| Formula | Method | Explicit (electron-phonon) part of the temperature derivative of the energy gap at room temperature [meV/K] | Zero-point vibrational correction to the bandgap without lattice expansion [meV] | Electron-phonon renormalization of the band gap at room temperature (fixed lattice) [meV] |
|---|---|---|---|---|
| hexagonal delafossite CuScO2 | r²SCAN | -0.42 | -290 | -372 |